When the neutral Nb_Ge defect (site 2 of 2) in ScGe2NbO8 (space group No. 82) (24 atoms per supercell) is calculated with GGA-PBE, the M_tot per cell is 1 μ_B and the maximum spin magnetic moment on a single atom is 0.371 μ_B.

We ran GGA-PBE on the neutral Ag_Ba defect in Ba2NaAgCu2O4 (space group No. 2) (30 atoms per supercell) and found that its M_tot per cell is 0.979 μ_B and its maximum spin magnetic moment on a single atom is 0.155 μ_B.